formula & symmetry & theory & remark & FrLuS$_{2}$–FrYS$_{2}$ mixing energy (R$\bar{3}$m endmembers as reference) [meV atom⁻¹] \\
\hline
Fr3Y2LuS6 & C2/m & vdW-DF-cx & doubtful: it includes the strain energy of another functional's geometry & 0.657 \\